pristine Mo(110), reaction MoCl5 → MoCl5* (between the inhibitors) at a full inhibitor layer of butanal (bound by butanal → C4H7O* + ½ H2; 5.9 per nm²), surface cell area 1.54 nm²; optB88-vdW//r2SCAN+rVV10 (remark: not checked against measurements; the inhibitors move aside, over an unknown barrier; the top may be a constrained point on the way into the layer); TS energy relative to separated reactants: -0.57 eV